First-principles data

VCrRh10 (space group Cm) by SevenNet-0 (machine-learned potential) -> energy relative to the composition-weighted average of CrRh₅ and VRh₅ in their P6̄2m forms 5.004 meV per atom
VCr₃Rh₂₀ (space group Fmm2) by GAM (remark: doubtful: it includes the strain energy of another functional's geometry) -> energy relative to the composition-weighted average of CrRh₅ and VRh₅ in their P6̄2m forms -1.108 meV per atom